First-principles data

formula, space group, case, theory, result
Ba2TaAs3, "Pnma, #62", "temperature: 300, carriers: electrons, doping: 19", r2SCAN's bands with HSE06's correction to the gap (with spin-orbit coupling), computed SOC-corrected band gap 0.85 eV
Pb6BiCuTi16O40, P1, -, r2SCANh, computed SOC-corrected band gap 2.69 eV; crystal density 5.59 g cm⁻³; energy relative to the most stable decomposition products 55 meV per atom
Cs24PdTh12Se35, Cm, -, HSEsol, computed SOC-corrected band gap 2.13 eV; crystal density 5.53 g cm⁻³; energy relative to the most stable decomposition products 25 meV per atom
CuMg23W7ReO48, "P1, #1", -, r2SCANh, computed SOC-corrected band gap 1.34 eV; crystal density 5.87 g cm⁻³; energy relative to the most stable decomposition products 70 meV per atom
Cd7InP16, P1, -, r2SCANh, computed SOC-corrected band gap 0.80 eV; energy relative to the most stable decomposition products 48 meV per atom
HgZn7Sb16F64, "C2/m, #12", -, HSE, computed SOC-corrected band gap 4.49 eV
Ba2Sr2Ca2H7Cl4F, Pmm2, -, HSE, computed SOC-corrected band gap 3.48 eV
Rb24La7ReO24, "Pm, #6", -, r2SCANh, computed SOC-corrected band gap 0.74 eV; crystal density 4.28 g cm⁻³; energy relative to the most stable decomposition products 125 meV per atom
Cs2Rb2BaSrTh2O8, "C2/m, #12", -, HSE, computed SOC-corrected band gap 3.74 eV
Ag16PbBe8Ge7O32, "I-4, #82", -, HSE, computed SOC-corrected band gap 1.70 eV; crystal density 6.51 g cm⁻³; energy relative to the most stable decomposition products 44 meV per atom
Zn2NiWRe2O14, "P-31c, #163", -, HSE, computed SOC-corrected band gap 2.73 eV
Mg17OsS18, "Pmmm, #47", -, HSE, computed SOC-corrected band gap 1.81 eV